Calculated properties

With HSE06 ΔSCF on r2SCAN+rVV10 geometries, we obtain for a surface C atom (bonded to 3 H, and to C of the adsorbate; 2.0 Å above the adsorbate-free surface's top heavy atom) beside reacted NiCp2 (turned into C11H13Ni (with CH3 from the slab, on Si)) on (101) surface of α-cristobalite SiO$_{2}$ bearing 2.4 trimethylsiloxy and 2.4 OH groups per square nanometer (adsorbed at an areal density of 0.61/nm²) (remark: its lab check passed, but had no case like this; one of several forms of this termination; other products may be lower) a C 1s binding energy (referenced to the vacuum level of the adsorbate-free surface, calibrated to one measured line) of 289.46 eV.
With r2SCAN ΔSCF on r2SCAN+rVV10 geometries, we obtain for a C atom (in C2H5O; bonded to 3 H and C) of reacted EtOH (split into C2H5O (on Hf) and H (on O)) on bare amorphous HfO2 (coverage 0.84 per nm²) (remark: its lab check passed, but had no case like this; one small patch, and a learned potential made the glass; other products may be lower) a C 1s binding energy (referenced to the vacuum level of the adsorbate-free surface, calibrated to one measured line) of 290.22 eV.
With PBEsol ΔSCF on r2SCAN+rVV10 geometries, we obtain for a C atom (bonded to 3 H and C; one of 6 alike) of intact adsorbed Al(OiPr)3 on hydroxyl-covered (0001) face of alpha-Al$_{2}$O$_{3}$ bearing 15.3 bridged OH groups per square nanometre (adsorbed at an areal density of 0.73/nm²) (remark: its lab check passed, but had no case like this) a C 1s binding energy (referenced to the vacuum level of the adsorbate-free surface, calibrated to one measured line) of 289.23 eV.
Calculations on a C atom (bonded to 3 H and Al, and to W of the surface) of intact adsorbed AlMe2Cl on W(110) (clean surface) (adsorbed at an areal density of 0.88/nm²) with r2SCAN ΔSCF on r2SCAN+rVV10 geometries (remark: its lab check passed, but had no case like this; at best metastable, as a reacted form is lower) yield a C 1s binding energy (referenced to the Fermi level, calibrated to one measured line) of 283.32 eV.
Calculations on a C atom (bonded to 3 H and Pt; C-Pt 2.05 Å) of intact adsorbed Pt(MeCp)Me3 on clean Si(100)-p(2×2) with buckled dimers (adsorbed at an areal density of 0.85/nm²) with HSE06 ΔSCF on r2SCAN+rVV10 geometries (remark: its lab check passed, but had no case like this; partly dissociated, with a bond stretched by over 18%; at best metastable, as a reacted form is lower) yield a C 1s binding energy (referenced to the vacuum level of the adsorbate-free surface, calibrated to one measured line) of 288.74 eV.
Calculations on a C atom (in C9H9O3Ru; bonded to O and Ru, and to Pt of the surface; C-O 1.17 Å, C-Ru 2.00 Å, C-surface Pt 2.04 Å) of the adsorbed product of the step Ru(dmbd)(CO)3 → C9H9O3Ru* + H* (Ru(dmbd)(CO)3 dissociates at a C-H bond of one of the diene's methyls; dmbd = 2,3-dimethylbutadiene) on Pt(111) with a quarter monolayer of O adsorbed at fcc hollows in a (2×2) pattern (adsorbed at an areal density of 0.94/nm²) with PBEsol ΔSCF on r2SCAN+rVV10 geometries (remark: its lab check passed, but had no case like this; the program warned about the relaxation's electronic state; the product may have lower forms) yield a C 1s binding energy (referenced to the Fermi level, calibrated to one measured line) of 286.21 eV.
Calculations on a C atom (bonded to 3 H and C; one of 2 alike) of intact adsorbed Ru(EtCp)2 on adsorbate-free (100) surface of Si$_{0.5}$Ge$_{0.5}$ with p(2×2)-ordered tilted dimers (adsorbed at an areal density of 0.82/nm²) with r2SCAN ΔSCF on r2SCAN+rVV10 geometries (remark: its lab check passed, but had no case like this; one random arrangement of the alloy; partly dissociated, with a bond stretched by over 18%) yield a C 1s binding energy (referenced to the vacuum level of the adsorbate-free surface, calibrated to one measured line) of 289.96 eV.
With r2SCAN ΔSCF on r2SCAN+rVV10 geometries, we obtain for a C atom (bonded to 3 H and C) of intact adsorbed HexSH on hydroxylated (001) surface of anatase TiO$_{2}$ with 4.7 terminal OH groups per nm² (adsorbed at an areal density of 0.78/nm²) (remark: its lab check passed, but had no case like this; the real surface's full reconstruction is left out) a C 1s binding energy (referenced to the vacuum level of the adsorbate-free surface, calibrated to one measured line) of 289.79 eV.
With r2SCAN ΔSCF on r2SCAN+rVV10 geometries, we obtain for a C atom (bonded to 3 H and Al; one of 3 alike) of intact adsorbed AlMe3 on β-Si3N4(0001) with 6.0 F and 6.0 NH per nm² (coverage 0.67 per nm²) (remark: its lab check passed, but had no case like this; at best metastable, as a reacted form is lower) a C 1s binding energy (referenced to the vacuum level of the adsorbate-free surface, calibrated to one measured line) of 288.15 eV.
With PBEsol ΔSCF on r2SCAN+rVV10 geometries, we obtain for a C atom (bonded to 2 H, C and S) of intact adsorbed EtSH on fluorinated w-ZnO(10-10), 11.9 F nm⁻² (adsorbed at an areal density of 0.75/nm²) (remark: its lab check passed, but had no case like this; the surface is metastable, as it has a lower form; a bond of the surface opens) a C 1s binding energy (referenced to the vacuum level of the adsorbate-free surface, calibrated to one measured line) of 292.22 eV.
Calculations on a C atom (in C2H5Zn; bonded to 2 H, C and Zn) of the adsorbed product of the step ZnEt2 → ZnEt* + Et* on Cu(110) (clean surface) (adsorbed at an areal density of 0.93/nm²) with r2SCAN ΔSCF on r2SCAN+rVV10 geometries (remark: its lab check passed, but had no case like this; the product may have lower forms) yield a C 1s binding energy (referenced to the Fermi level, calibrated to one measured line) of 282.96 eV.
With PBEsol ΔSCF on r2SCAN+rVV10 geometries, we obtain for a C atom (in C2H5; bonded to 3 H and C) of the adsorbed product of the step Ge-H* + ZnEt2 → Ge-Et* + ZnHEt on 2×1-reconstructed Ge(100) slab with both atoms of every dimer singly H-terminated (adsorbed at an areal density of 0.78/nm²) (remark: the product may have lower forms) a C 1s binding energy (referenced to the vacuum level of the adsorbate-free surface, calibrated to one measured line) of 289.28 eV.
With r2SCAN ΔSCF on r2SCAN+rVV10 geometries, we obtain for a C atom (bonded to 3 H and C, and to Ru of the surface) of intact adsorbed Hf(MeCp)2Me(OMe) on Ru(0001) (clean surface) (adsorbed at an areal density of 0.63/nm²) (remark: its lab check passed, but had no case like this; partly dissociated, with a bond stretched by over 18%; at best metastable, as a reacted form is lower) a C 1s binding energy (referenced to the Fermi level, calibrated to one measured line) of 284.41 eV.